Calculated properties

collapsed tetragonal CaFe2As2 [I4/mmm], (101) surface, 11.0 Å film
functional: DFT (PBEsol)
remark: doubtful
mean distance to the nearest neighbour: 2.407 Å
distance between the film's outermost nuclei: 10.13 Å
shortest distance between two atoms: 2.221 Å

IrPdSi2 [Pmn21], (100) surface, 5.2 Å film
functional: r2SCAN meta-GGA
work function: 4.86 eV

HfTiN [Pmn21], (100) surface, 4.7 Å film
functional: AM05
density of states within about 0.2 eV of the Fermi level: 0.996 states/eV per atom

Ag2In [No. 160]
functional: r2SCAN meta-GGA
density of states within about 0.2 eV of the Fermi level: 0.286 states/eV per atom
mean Fermi velocity: 11.11 10⁵ m/s

Sc2PdPtSb2 [No. 115]
functional: r2SCAN meta-GGA
transverse speed of sound in a polycrystal: 2.590 km/s
elastic Debye temperature: 310.4 K

TiHfCN [No. 160], neutral hafnium vacancy, 64-atom supercell, referenced to the pure elements
functional: AM05
remark: doubtful: it includes the strain energy of another functional's geometry
formation energy: 6.00 eV

YSc4N5 [No. 12], neutral scandium vacancy (site 1 of 2), 30-atom simulation cell
functional: rSCAN
remark: doubtful: the moment doesn't fit the electron count, so bands are partly filled on this k-mesh
net spin moment of the cell: 1.743 μB
largest spin moment on one atom: 0.293 μB

cubic SrTiO3 [No. 221], neutral strontium vacancy, 40-atom simulation cell
functional: DFT (PBEsol)
net spin moment of the cell: 0.024 μB
largest spin moment on one atom: 0.001 μB

CoNi2Si6 [No. 71], (100) surface, d_slab = 7.6 Å
functional: DFT-LDA
density of states within about 0.2 eV of the Fermi level: 0.284 states/eV per atom

Mg2AsCl [No. 160], (11-20) surface, d_slab = 6.5 Å
functional: HSE06 hybrid DFT
theoretical band gap: 1.32 eV

GaAlP2 [P3m1], Se substituting for P (next to 3 Al and 1 Ga), 1 in 18
functional: SevenNet-l3i5 (machine-learned potential)
substitution energy: -0.58 eV

ordered GaP0.8As0.2 [No. 8], (010) surface, d_slab = 5.9 Å
functional: WC
remark: doubtful: it includes the strain energy of another functional's geometry
surface energy: 0.86 J/m2